Simulation summary

## (001)-oriented AgAl surface [Fd3̄m, no. 227], film thickness 6.0 Å
HISS results
work function: 4.34 eV

## ScZr2Au6 [C2/m], (100) surface, 6.5 Å film
DFT-r2SCAN results
surface energy: 1.86 J/m2

## thortveitite-type yttrium disilicate, Pd-for-Y substitution, site fraction 1/6
mTASK results
net spin moment of the cell: 1 μB
largest spin moment on one atom: 0.673 μB

## V₂CdCl₆ [C2/m, no. 12], Nb-for-vanadium substitution, site fraction 1/6
DFT-HSE06 results
remark: not the ground state; doubtful: it includes the strain energy of another functional's geometry
substitution energy: 2.28 eV

## trirutile WV₂O₆, Mn-for-W substitution, site fraction 1/4
DFT-r2SCAN results
remark: doubtful
substitution energy: 0.73 eV

## CdHg4Zn3S8 [P3m1], neutral Hg vacancy (site 3 of 4), 48-atom cell, from the pure elements
r2SCAN+D3(BJ) results
remark: doubtful: it includes the strain energy of another functional's geometry
formation energy: 2.62 eV

## WSnS4 [Pmmn], sheet, 1 layer
optB86b-vdW results
density of states within about 0.2 eV of the Fermi level: 0.350 states/eV per atom

## TlCdZrF7 [Cmcm]
DFT (LDA) results
calculated widest gap near the Fermi level: 4.817 eV
calculated gap between filled and empty levels: 4.817 eV

## Sn₂Ge₉Si₅ [Cm, no. 8], Bi-for-Ge substitution (site 2 of 9), site fraction 1/27
rSCAN results
remark: doubtful: it includes the strain energy of another functional's geometry
substitution energy: 1.67 eV

## Zn₂Sn₂PAs₃ [C2, no. 5], Si-for-P substitution, site fraction 1/4
DFT-r2SCAN results
substitution energy: 1.47 eV

## SrAg₂S₂ [P3̄m1, no. 164]
PET-MAD-S 1.6 (machine-learned potential) results
shear modulus (Hill average): 21.71 GPa
Young's modulus (Hill average): 57.72 GPa
elastic constant C11: 91.53 GPa
elastic constant C12: 41.26 GPa
elastic constant C13: 39.65 GPa
elastic constant C33: 83.62 GPa

## BaCdBiF [P4/nmm, no. 129]
DFT-PBEsol results
formation energy: -1.75 eV/atom

## RbHS [R3m], (11-20) surface, 7.7 Å film
r2SCAN+D3(BJ) results
ionization energy: 4.75 eV

## HfNbV₂O₈ [Cm, no. 8], Sc-for-vanadium substitution (6-fold site), site fraction 1/6
DFT-r2SCAN results
density of states within about 0.4 eV of the Fermi level: 0.059 states/eV per atom
spin polarisation near the Fermi level: 98.66 %
net spin moment of the cell: 7 μB
largest spin moment on one atom: 1.278 μB

## Sr₄AlIn₃ [Pm, no. 6]
DFT-PBEsol results
formation energy: -0.28 eV/atom

## V₂GaC MAX phase, Li-for-vanadium substitution, site fraction 1/16
DFT-r2SCAN results
lattice constant a: 2.913 Å
lattice constant c: 12.84 Å
mean distance from the doped site to its 3 nearest neighbours: 2.066 Å
change in volume per atom: 0.256 %

## TiIrO4 [I41md], (110) surface, 4.6 Å film
DFT-HSE06 results
calculated band gap: 0.00 eV

## InGa4As4Sb [Imm2], Se substituting for Sb, 1 in 5
DFT-r2SCAN results
lattice constant a: 4.134 Å
lattice constant b: 4.119 Å
lattice constant c: 29.40 Å
mean distance from the doped site to its 4 nearest neighbours: 2.578 Å
change in volume per atom: 0.033 %

## PtCu2Al [C2/m], (010) surface, 4.2 Å film
DFT (LDA) results
work function: 4.29 eV

## NbWGe₄ [C2/m, no. 12]
MACE-MPA-0 (machine-learned potential) results
bulk modulus: 158 GPa

## SrCa₃Ir₂Rh₆ [R3m, no. 160]
DFT-r2SCAN results
formation energy: -0.42 eV/atom

## Cu₂HgSiS₄ [Pmn2₁, no. 31], Au-for-Hg substitution, site fraction 1/4
DFT-r2SCAN results
substitution energy: 0.70 eV

## NbWS₃Te [Pmm2, no. 25]
OFR2 results
density of states within about 0.4 eV of the Fermi level: 0.457 states/eV per atom

## NiSiO₃ (nickel metasilicate) [C2/c, no. 15]
rigid-ion Morse (force field) results
remark: without LO-TO splitting
highest zone-center phonon frequency: 1011 cm-1